Within HSE06, Pb3Zn2SeTe4 (space group No. 160) is found to have a calculated bandgap energy of 0.00 eV.